Calculated properties

* AgInSnTe2Se2 in P1: PBEsol average electron effective mass 0.06 m₀
* CsSnCO3F in P-6m2: r2SCAN average electron effective mass 0.59 m₀
* NaAg2ScCl6 in R-3: r2SCAN+D3(BJ)-ATM (remark: doubtful) average electron effective mass 2.52 m₀
* KIn4I5 (potassium indium iodide) in I4/m: r2SCAN average electron effective mass 0.36 m₀
* Y5ScWO12 in P1: r2SCAN+rVV10 (remark: doubtful) average electron effective mass 4.09 m₀
* ordered BeSe0.25Te0.75 in P-4m2: HSE06 average electron effective mass 0.35 m₀
* Rb5KSOTe in P4mm: mBEEF average electron effective mass 0.56 m₀
* KBTiO4 in I-4: r2SCAN (remark: doubtful: two programs disagree under PBEsol) average electron effective mass 4.21 m₀
* KMgAuSe2 in P2/c: r2SCAN+D3(BJ) average electron effective mass 0.36 m₀
* CaZn3O4 (calcium zinc oxide) in R3m: PBEsol average electron effective mass 0.21 m₀
* Na2TlPO4 in I-42m: HLE16 average electron effective mass 0.87 m₀
* K2ThI5Br in Cm: HSE06+D3(BJ) average electron effective mass 1.15 m₀
* CaZnPb2As4 (calcium zinc lead arsenide) in I-4: HSE06 (remark: doubtful: the gap is so narrow that the bands may be inverted) average electron effective mass 0.03 m₀
* Sr2Cu2SSeF2 in P4mm: AM05 average electron effective mass 0.28 m₀
* KNaCdSnS4 in I-4: SCAN+rVV10 average electron effective mass 0.30 m₀
* Zn2HfTiN4 (zinc hafnium titanium nitride) in P2/m: r2SCAN average electron effective mass 0.74 m₀
* Sc2B2O4SeS in Cm: r2SCAN average electron effective mass 1.55 m₀
* ScNbSe4 (scandium niobium selenide) in C2/m: MS-PBEl average electron effective mass 0.32 m₀
* Mg3Cd3Zn2O8 (magnesium cadmium zinc oxide) in P4mm: HSE06 average electron effective mass 0.30 m₀
* ZrSe2S6 in C2/m: r2SCAN+D3(BJ) average electron effective mass 0.24 m₀
* KNaSbH in P3m1: r2SCAN+D3(BJ)-ATM average electron effective mass 0.32 m₀
* Ti2Pt2SnSi (titanium platinum tin silicide) in R3m: PBEsol average electron effective mass 0.62 m₀
* Al8NP7 in P-4m2: r2SCAN average electron effective mass 0.30 m₀
* LiIrS2 (lithium iridium sulfide) in P3m1: PBEsol+SOC average electron effective mass 0.52 m₀